{"formula": "hydrogen interstitial near the heterointerface of an amorphous HfO2 film on amorphous Al2O3", "case": "1.0 Å into the amorphous Al2O3 from interface 1, bonded to 1 O in charge +1 and to 1 Al + 1 Hf in charge -1, EF at the VBM of amorphous HfO2, vs. H2 molecules", "xc": "HISS", "remark": "one site in one model; the H stays a proton, with its electrons on the stack's own atoms; not checked against measurements", "defect formation energy in charge state 0 [eV]": 1.96}
{"formula": "the reaction NiCp(NO)* → Ni(Cp)* + NO* on Si-terminated NiSi2(111) precovered with 7.8 Cl per nm²", "case": "1.15 nm² cell", "xc": "harmonic transition-state theory on RPBE//rev-vdW-DF2", "remark": "the surface itself rearranges; the layer rearranges into a higher form than its reference, and a lower one may exist; any barrier to entering the layer is left out; only an estimate, as no saddle converged; may be too fast, as any rise to the separated fragments isn't counted", "log10 of the probability of reaction per impinging gas molecule at 300 °C, provided the layer does not block it": -32.1}
{"formula": "amorphous In-Ga-Zn oxide (In:Ga:Zn = 3:1:1)", "case": "In atom (bonded to 4 O and 1 H; to 5 O without the defect; 2.09 Å from the defect) at an O vacancy holding one H (charge +1; as H on metal; the missing O was bonded to 3 In and 1 Zn; nearest metals In at 2.1 Å, In at 2.2 Å, Zn at 2.2 Å, In at 2.4 Å and Ga at 2.9 Å)", "xc": "LAK on r2SCAN geometries", "remark": "such values missed their lab check, which had only other elements; a learned potential made the glass", "quadrupole coupling constant C_Q of ¹¹⁵In [MHz]": -131}
{"formula": "germanium (Ge)", "case": "nearest-neighbor S_Ge–Al_Ge pair, M_tot = 1 μ_B at q = 0, M_tot = 0 μ_B at q = -1", "xc": "HISS", "remark": "it has rearranged away from the named sites; such values missed their lab check", "structural relaxation energy of the q = 0 state from the atomic positions of the q = -1 state [eV]": 0.63, "structural relaxation energy of the q = -1 state from the atomic positions of the q = 0 state [eV]": 0.32}
{"formula": "Al(CH2CHCH2)Cl surface species on a NiAl(100) slab with aluminum termination", "xc": "rev-vdW-DF2", "adsorbate net charge from Bader charge analysis [e]": -1.96, "ΔWF on adsorption, 1.0 nm² per adsorbate [eV]": 0.59, "highest adsorbate normal-mode frequency (harmonic approximation) [cm^-1]": 2948}
{"formula": "amorphous InZnO_x (In/Zn = 1/5)", "case": "Zn atom (bonded to 4 O; 2.32 Å from the defect) at two interstitial H from a split H2 (charge 0; as one H on metal and a hydroxyl; the metals nearest to either H are Zn at 1.7 Å, Zn at 1.7 Å, Zn at 2.3 Å, Zn at 2.4 Å and Zn at 2.6 Å)", "xc": "LAK on r2SCAN geometries", "remark": "such values missed their lab check; a learned potential made the glass", "C_Q(⁶⁷Zn) [MHz]": -16.2}
{"formula": "ruthenium metal (Ru)", "sg": "P63/mmc", "case": "cobalt as a solute on the (0001) face, unreconstructed vicinal (01-19) surface, alternating A and B steps, mean terrace width 10.5 Å, Co substituting for a surface Ru atom at the foot of the close-packed B step (triangular microfacet), one Co per 8.1 Å of step length", "xc": "DFT (PBEsol)", "remark": "converged only to about 0.04 eV", "work function minus that of the bare surface [eV]": 0.02}
{"formula": "a-InGaZnO (In:Ga:Zn = 1:3:2)", "case": "15 O atoms (those within 4 Å of the defect) at an O vacancy holding one H (charge -1; as H on metal; the missing O was bonded to 2 Ga and 1 Zn; nearest metals Ga at 1.5 Å, Ga at 1.7 Å, Zn at 2.3 Å, Ga at 3.2 Å and Ga at 3.3 Å)", "xc": "DFT (r2SCAN)", "remark": "not checked against measurements; a learned potential made the glass; metals trap two of the electrons, and in HSE06 such forms are almost never as stable as charge +1; without the cell's charged background, about 0.2 eV higher per unit of positive charge", "initial-state ⟨EB(defect) − EB(no defect)⟩ for the O 1s level of the same atoms [eV]": -0.08}
{"formula": "clean iridium (111) surface", "case": "ordered monolayer of the carboxylic acid C13H23F3O2 (R-COOH → RCOO* + ½ H2, R = 12,12,12-trifluorododecyl)", "xc": "r2SCAN+rVV10 on rev-vdW-DF2 geometries", "remark": "not checked against measurements; a thicker slab probably binds a little more strongly; a small difference, which magnifies errors", "reaction energy ΔEr per molecule inserted into the monolayer (from 3.14 to 3.93 molecules/nm², negative if downhill) [eV]": -2.1, "reaction energy ΔEr per molecule inserted into the monolayer (from 3.93 to 4.49 molecules/nm², negative if downhill) [eV]": -2.4}
{"formula": "an extra H atom in amorphous Ru80P20", "case": "in one cell, at the highest saddle of the easiest endless path, with nearby atoms Ru 1.74, Ru 1.76, Ru 1.83, Ru 2.10, Ru 2.21 Å away, without zero-point energy", "xc": "RPBE on rescaled r2SCAN geometries", "remark": "the same calculation in r2SCAN missed its lab check on diffusion barriers; for H in metallic glasses such barriers are mostly above the measured ones; a learned potential made the glass", "activation energy of permeability (per atom, from H2 gas) [eV]": 0.76, "diffusion activation energy ED [eV]": 0.60}
{"formula": "Si(110) slab with H atoms on the remaining surface sites", "case": "band of the bend of SiH bonded to three Si (the higher in wavenumber of 2 such; 2 modes per cell) at the reacting site after the step Si2H6(g) → SiH3* + SiH3* (at two bonded surface atoms (bare Ge and bare Ge)), simulation cell of 1.3 nm²", "xc": "r2SCAN+rVV10", "remark": "not checked against measurements; the product may have lower forms", "IR band intensity per simulation cell (electric field along the surface normal) [km/mol]": 0.0}
{"formula": "near-interface Si dangling-bond defect in Al2O3/Si(001) (three Si neighbors) after substitution of B for the undercoordinated atom", "case": "0.9 Å below the upper Al2O3/Si(001) interface (interface 1), in the Si", "xc": "hybrid DFT (HSE06)", "remark": "one site in one model", "net spin moment, q = 0 [Bohr magnetons]": 0.00, "shortest bond length of the B atom, to Si, charge state 0 [Å]": 2.017, "net atomic charge on the B atom from IAO population analysis, charge state 0 [e]": -0.47}
{"formula": "F-43m AlAs with [Si_As] = 1.4×10²¹ cm⁻³ (6.25% of As sites)", "case": "neutral dopants arranged periodically, fixed undoped r2SCAN cell, without spin-orbit interaction", "xc": "LAK on r2SCAN geometries", "remark": "not checked against measurements", "valence band maximum minus Fermi energy for the pristine crystal with an equal number of holes in the rigid-band picture [eV]": 0.231, "rigid-band density of states at the Fermi level of the undoped host at the same hole concentration [per eV per cm³]": 8.9e+21}
{"formula": "TaC", "sg": "Fm-3m", "xc": "RPBE on rescaled r2SCAN geometries", "bulk N(EF) [states/(eV atom)]": 0.321}
{"formula": "a-InGaZnO (In:Ga:Zn = 2:1:2)", "case": "O atom (bonded to 3 In and 1 Zn at 2.03 to 2.40 Å), pristine structure from quench run 7", "xc": "DFT (r2SCAN)", "remark": "such values missed their lab check; a learned potential made the glass", "nuclear quadrupole coupling constant C_Q of ¹⁷O [MHz]": 4.80, "asymmetry parameter of the nuclear quadrupole interaction": 0.58}
{"formula": "gallium(III) phosphide (GaP)", "case": "Pd_Ga defect", "xc": "DFT (r2SCAN)", "remark": "this charge state isn't settled", "Q_Bader(Pd), q = +1 [e]": 0.00, "Q_Bader(Pd), q = -1 [e]": -0.05}